We ran DFT (r2SCAN) on CrMn₃O₈ [C2/m] and found that its density of states within about 0.4 eV of the Fermi energy is 0.175 states/eV per atom, its spin polarization ratio near the Fermi energy is -86.90 % and its maximum spin magnetic moment on a single atom is 2.748 μ_B.